{"formula": "Ge-doped, O-deficient polar orthorhombic Pca2_1 ZrO2 with Ge on 3.12% of cation sites and uncompensated vacancies on 3.12% of O sites", "case": "zero stress, one Zr31GeO62 special quasirandom structure (SQS)", "xc": "r2SCAN+rVV10", "Q_Bader(Ge), mean [e]": 0.36, "Q_Bader(Zr), mean [e]": 2.68, "Q_Bader(O), mean [e]": -1.34}